Task: estimate the PBEsol result for tetragonal In2AsN (space group P4/mmm, No. 123) (P = 6 GPa).
Answer: density of states within about 0.2 eV of the Fermi energy 0.406 states/eV per atom and average Fermi velocity 5.626 10⁵ m/s

Q: What does PBEsol give for monoclinic Zn5Se4Te (space group C2/m, No. 12)?
A: The density of states within about 0.2 eV of the Fermi energy is 0.237 states/eV per atom.

Task: estimate the WC result for tetragonal Ag-Sn compound Ag5Sn2 (space group P4/mmm, No. 123).
Answer: density of states within about 0.2 eV of the Fermi energy 0.321 states/eV per atom

Task: estimate the HSE06 result for tetragonal ZrScSi2Sb2 (space group P4mm, No. 99).
Answer: density of states within about 0.2 eV of the Fermi energy 0.358 states/eV per atom, polycrystalline shear modulus in the Voigt-Reuss-Hill approximation 78.48 GPa, E_VRH 186.1 GPa, elastic stiffness coefficient c11 181.6 GPa, elastic stiffness coefficient c12 61.24 GPa and elastic stiffness coefficient c13 53.29 GPa